[anisotropic Eliashberg theory in r2SCAN] Ti₂CaN₃ (#164): superconducting transition temperature from anisotropic Eliashberg theory with the r2SCAN functional = 11.4 K